Ni20AlB14 (space group Fm-3m) was studied in r2SCAN meta-GGA, where its closest B–B contact distance equals 1.81 angstrom, its dNN(Ni–B) equals 2.03 angstrom and its dNN(Ni–Al) equals 2.50 angstrom.

Ta3NbC (space group C2/m) was studied in r2SCAN meta-GGA, where its dNN(Ta–C) equals 2.13 angstrom and its dNN(Ta–Nb) equals 2.73 angstrom.

Within r2SCAN meta-GGA, Cu6OF11 (space group P1) is found to have a dNN(Cu–O) of 1.84 angstrom and a dNN(Cu–F) of 1.87 angstrom.

Within r2SCAN meta-GGA, FePt4 (space group R-3m) is found to have a dNN(Fe–Pt) of 2.62 angstrom and a closest Pt–Pt contact distance of 2.75 angstrom.

Within r²SCAN+rVV10, IrIn3F (space group Cmmm) is found to have a dNN(In–F) of 2.33 angstrom and a dNN(Ir–In) of 2.55 angstrom.

Y3AlN (space group Cmcm) was studied in r2SCAN meta-GGA, where its dNN(Y–N) equals 2.43 angstrom and its dNN(Y–Al) equals 3.09 angstrom.

Pd4AuTe (space group Cmmm) was studied in r2SCAN meta-GGA, where its dNN(Pd–Au) equals 2.79 angstrom and its dNN(Pd–Te) equals 2.79 angstrom.

YAu3Al7 (space group R-3c) was studied in r2SCAN meta-GGA, where its dNN(Au–Al) equals 2.57 angstrom and its dNN(Y–Au) equals 3.23 angstrom.

Within r2SCAN meta-GGA, Ag8Si (space group I4/mmm) is found to have a closest Ag–Ag contact distance of 2.84 angstrom and a dNN(Ag–Si) of 2.86 angstrom.

Within r2SCAN meta-GGA, Sc6As2Te3S (space group C2/m) is found to have a dNN(Sc–S) of 2.59 angstrom, a dNN(Sc–As) of 2.69 angstrom and a dNN(Sc–Te) of 2.95 angstrom.

Within r²SCAN+U+rVV10, KNiRhBr6 (space group P312) is found to have a dNN(Rh–Br) of 2.49 angstrom, a dNN(Ni–Br) of 2.55 angstrom and a dNN(K–Br) of 3.21 angstrom.

Within r²SCAN+rVV10, Sr2GaBiAs (space group P21/m) is found to have a dNN(Ga–As) of 2.38 angstrom, a dNN(Ga–Bi) of 2.78 angstrom and a dNN(Sr–As) of 3.00 angstrom.

ZrMn2Pt9 (space group P4/mmm) was studied in r2SCAN meta-GGA, where its dNN(Mn–Pt) equals 2.75 angstrom, its closest Pt–Pt contact distance equals 2.77 angstrom and its dNN(Zr–Pt) equals 2.80 angstrom.

Within r2SCAN meta-GGA, Sc3RuGa2 (space group P4/mmm) is found to have a dNN(Sc–Ru) of 2.78 angstrom and a dNN(Sc–Ga) of 2.88 angstrom.

BaFe(BO3)2 (space group P-1) was studied in r²SCAN+U, where its dNN(B–O) equals 1.35 angstrom, its dNN(Fe–O) equals 1.89 angstrom and its dNN(Ba–O) equals 2.70 angstrom.

Within r²SCAN+rVV10, MgAsS2Br (space group C2/m) is found to have a dNN(As–S) of 2.26 angstrom, a dNN(Mg–S) of 2.54 angstrom and a dNN(Mg–Br) of 2.59 angstrom.

Within r2SCAN meta-GGA, Zr8Ru3Zn (space group P4/mmm) is found to have a dNN(Zr–Ru) of 2.83 angstrom and a dNN(Zr–Zn) of 2.93 angstrom.

BaSrMgBi2 (space group Cmc2_1) was studied in r²SCAN+rVV10, where its dNN(Mg–Bi) equals 2.93 angstrom, its dNN(Sr–Bi) equals 3.33 angstrom and its dNN(Ba–Bi) equals 3.54 angstrom.

Within r²SCAN+rVV10, C22H36CoN6O12 (space group P-1) is found to have a dNN(H–O) of 0.97 angstrom, a dNN(N–H) of 1.05 angstrom, a dNN(H–C) of 1.09 angstrom, a dNN(C–O) of 1.24 angstrom, a dNN(N–C) of 1.33 angstrom and a dNN(N–Co) of 2.06 angstrom.

CsRbPtS2 (space group Imm2) was studied in r²SCAN+rVV10, where its dNN(Pt–S) equals 2.38 angstrom, its dNN(Cs–S) equals 3.42 angstrom and its dNN(Rb–S) equals 3.44 angstrom.

ScMg7 (space group I4/mmm) was studied in r2SCAN meta-GGA, where its closest Mg–Mg contact distance equals 3.11 angstrom and its dNN(Sc–Mg) equals 3.19 angstrom.

Within r2SCAN meta-GGA, Pd3CuAg (space group P-1) is found to have a dNN(Pd–Cu) of 2.64 angstrom, a closest Pd–Pd contact distance of 2.65 angstrom and a dNN(Cu–Ag) of 2.76 angstrom.

Within r2SCAN meta-GGA, ordered SrIn0.25Al0.75 (space group Pmm2) is found to have a closest Al–Al contact distance of 2.67 angstrom, a dNN(In–Al) of 2.78 angstrom, a dNN(Sr–Al) of 3.42 angstrom and a dNN(Sr–In) of 3.51 angstrom.

NaH2PO4 (space group P2_1/c) was studied in r2SCAN meta-GGA, where its dNN(H–O) equals 1.00 angstrom, its dNN(P–O) equals 1.50 angstrom and its dNN(Na–O) equals 2.33 angstrom.